DFT results

Compound  Symmetry  Functional  Result
orthorhombic BaNiSi  Cmce, orthorhombic  r2SCAN  C44 47.2 GPa; C55 13.2 GPa; C66 12.8 GPa
monoclinic La3YFe4O12  Pm, monoclinic  r2SCAN+U  C46 -3.0 GPa
orthorhombic La2MnRhSi4  Amm2, orthorhombic  r2SCAN  C44 83.9 GPa; C55 72.9 GPa; C66 67.2 GPa
orthorhombic LiB6O9F  Pna21, orthorhombic  r2SCAN  C11 42.3 GPa; C12 3.6 GPa; C13 35.3 GPa; C22 96.1 GPa; C23 24.2 GPa; C33 56.9 GPa
triclinic CuV3O8  P-1, triclinic  r2SCAN  C44 44.9 GPa; C55 51.1 GPa; C66 44.2 GPa; C14 -13.8 GPa; C15 -3.7 GPa; C16 -10.9 GPa
monoclinic ordered Ba2.5Sr0.5Ga2  C2/m, monoclinic  r2SCAN  C11 13.4 GPa; C12 8.0 GPa; C13 7.5 GPa; C22 45.7 GPa; C23 2.9 GPa; C33 28.2 GPa
monoclinic C14H8CdN4O4  P21/c, monoclinic  r2SCAN+rVV10  C44 17.4 GPa; C55 18.2 GPa; C66 19.3 GPa; C15 -9.6 GPa; C25 -7.5 GPa; C35 -23.1 GPa
SrCoN3  C2/m  r2SCAN  C44 9.6 GPa; C55 8.7 GPa; C66 8.0 GPa; C15 3.2 GPa; C25 -0.9 GPa; C35 0.3 GPa
tetragonal CaYRh  I4mm, tetragonal  r2SCAN+rVV10  C11 96.2 GPa; C12 33.5 GPa; C13 28.2 GPa; C33 69.2 GPa; C44 18.7 GPa; C66 14.5 GPa
monoclinic La2Y3N4  C2/m, monoclinic  r2SCAN  C11 211 GPa; C12 50.8 GPa; C13 51.3 GPa; C22 229 GPa; C23 47.3 GPa; C33 161 GPa
Co2Rh3  C2/m  r2SCAN  C44 134 GPa; C55 84.4 GPa; C66 89.4 GPa; C15 18.8 GPa; C25 15.2 GPa; C35 -72.8 GPa
triclinic K2PuCl6  P-1, triclinic  r2SCAN+rVV10  C44 4.7 GPa; C55 0.9 GPa; C66 1.2 GPa; C14 -0.1 GPa; C15 -0.6 GPa; C16 -0.2 GPa
orthorhombic Ce2NCl2F  Ibam, orthorhombic  r2SCAN+U  C11 121 GPa; C12 50.5 GPa; C13 33.6 GPa; C22 86.1 GPa; C23 49.4 GPa; C33 142 GPa
monoclinic Mg2PtGe  P21/m, monoclinic  r2SCAN  C44 26.2 GPa; C55 18.0 GPa; C66 59.3 GPa; C15 10.1 GPa; C25 10.9 GPa; C35 7.9 GPa
rhombohedral Ba2CaMg16  R3m, rhombohedral  r2SCAN  C11 58.8 GPa; C12 17.8 GPa; C13 15.9 GPa; C33 61.5 GPa; C44 17.6 GPa; C14 -2.3 GPa
orthorhombic CuMgPt2O6  Cmmm, orthorhombic  r2SCAN  C11 338 GPa; C12 128 GPa; C13 107 GPa; C22 377 GPa; C23 153 GPa; C33 366 GPa
Y6SnGe2S3  C2/m  r2SCAN  C44 61.2 GPa; C55 35.9 GPa; C66 36.1 GPa; C15 7.9 GPa; C25 -4.0 GPa; C35 -11.0 GPa
cubic Sr2TiRuO6  Fm-3m, cubic  r2SCAN  C11 356 GPa; C12 111 GPa; C44 94.8 GPa
monoclinic ordered LaSn0.25Si0.75  Cm, monoclinic  r2SCAN  C46 -2.2 GPa
triclinic Zr13Fe2  P-1, triclinic  r2SCAN  C44 37.6 GPa; C55 32.2 GPa; C66 33.9 GPa; C14 -0.3 GPa; C15 -0.5 GPa; C16 -9.7 GPa
orthorhombic Sr4InSn3  Pmm2, orthorhombic  r2SCAN  C44 17.2 GPa; C55 23.7 GPa; C66 32.4 GPa
orthorhombic Ba8Sr2Zn  Immm, orthorhombic  r2SCAN  C11 18.5 GPa; C12 0.7 GPa; C13 4.8 GPa; C22 23.1 GPa; C23 6.3 GPa; C33 22.3 GPa
monoclinic Ba3SrRu2O9  C2/c, monoclinic  r2SCAN  C11 143 GPa; C12 68.7 GPa; C13 75.3 GPa; C22 158 GPa; C23 71.8 GPa; C33 127 GPa
orthorhombic Ba3CuSb2O9  Cmc21, orthorhombic  r2SCAN  C11 228 GPa; C12 70.8 GPa; C13 66.8 GPa; C22 212 GPa; C23 66.5 GPa; C33 236 GPa